Crystal	Case	Method	Remark	Morse-corrected vibrational frequency [cm-1]
OH-terminated α-cristobalite SiO2(101) with 4.9 single Si-OH groups per nm²	band of the O-H stretch of hydrogen-bonded OH bonded to Si (the higher in wavenumber of 2 such; one mode per cell) at the reacting site after the step O-SiMe3* + SiH2(NEt2)2 → O-SiH2(NEt2)* + SiMe3(NEt2) (earlier: SiMe3(NMe2) binds at O-H and loses NMe2 as HNMe2), 1.6 nm² supercell	r²SCAN+rVV10	such values missed their lab check in r2SCAN+rVV10; the product may have lower forms; rough for a hydrogen-bonded group	3342
(111)-oriented bixbyite In2O3 with a hydroxylated surface (bridging OH: 3.4 nm⁻²)	band of the O-H stretch of hydrogen-bonded OH bonded to three In (one mode per cell) at the reacting site after the step O-H* + HfCl4 → O-HfCl3* + HCl, 1.8 nm² supercell	r²SCAN+rVV10	such values missed their lab check in r2SCAN+rVV10; the product may have lower forms; rough for a hydrogen-bonded group	3345
β-Si3N4(0001) with 6.0 NH2 and 6.0 NH per nm²	band of the N-H stretch of weakly hydrogen-bonded NH bonded to two Si (one mode per cell) at the reacting site after the step N-H* + HfCl4 → N-HfCl3* + HCl, 1.5 nm² cell	r²SCAN+rVV10	such values missed their lab check in r2SCAN+rVV10; the product may have lower forms; rough for a hydrogen-bonded group	3328